{"formula": "Sc₂In₂S(112̄0) surface", "sg": "R3̄m", "case": "t_film = 7.0 Å", "xc": "r2SCAN+SOC", "surface energy [J/m2]": 0.90}
{"formula": "BaTiV₂O₈(101̄0) surface", "sg": "P3̄m1", "case": "t_film = 14.3 Å", "xc": "r2SCAN+D3(BJ)", "surface energy [J/m2]": 1.35}
{"formula": "Sn₂Se₃(010) surface", "sg": "Pnma", "case": "t_film = 8.0 Å", "xc": "r²SCAN", "surface energy [J/m2]": 0.22}
{"formula": "Li₂SrAsH(100) surface", "sg": "Cmcm", "case": "t_film = 8.4 Å", "xc": "GGA-PBEsol", "surface energy [J/m2]": 0.72}
{"formula": "MgIn₆Sn₂(0001) surface", "sg": "P3̄m1", "case": "t_film = 9.9 Å", "xc": "HSE", "remark": "doubtful: it includes the strain energy of another functional's geometry", "surface energy [J/m2]": 0.48}
{"formula": "MnAuO3", "sg": "P21/m", "case": "(100) surface, 13.3 Å film", "xc": "r2SCAN+rVV10", "remark": "not the ground state; doubtful: it includes the strain energy of another functional's geometry", "surface energy [J/m2]": 1.56}
{"formula": "V₃W₂Al(101) surface", "sg": "P4/mmm", "case": "t_film = 11.7 Å", "xc": "HISS", "remark": "doubtful: it includes the strain energy of another functional's geometry", "surface energy [J/m2]": 3.28}
{"formula": "LaRh₄In₆(100) surface", "sg": "I4̄2m", "case": "t_film = 10.3 Å", "xc": "r²SCAN", "surface energy [J/m2]": 1.40}
{"formula": "PdSeI₂(010) surface", "sg": "P1̄", "case": "t_film = 6.3 Å", "xc": "GGA-PBEsol", "surface energy [J/m2]": 0.40}
{"formula": "α-TeVO₄(001) surface", "sg": "P2₁/c", "case": "t_film = 6.0 Å", "xc": "r2SCAN+rVV10", "remark": "doubtful: it includes the strain energy of another functional's geometry", "surface energy [J/m2]": 0.67}
{"formula": "MoNiB₂(010) surface", "sg": "P2₁/m", "case": "t_film = 6.0 Å", "xc": "r2SCAN+rVV10", "surface energy [J/m2]": 3.53}
{"formula": "CaAl₂Te₄(100) surface", "sg": "P4/nbm", "case": "t_film = 8.0 Å", "xc": "HSE03", "remark": "doubtful: it includes the strain energy of another functional's geometry", "surface energy [J/m2]": 0.12}